{"formula": "C24H16N2", "sg": "P21/c", "xc": "HSE06+D3(BJ)", "calculated minimum vertical band gap [eV]": 2.387, "directional harmonic mean hole mass ⟨1/mh*⟩⁻¹ [m_e]": 3.059}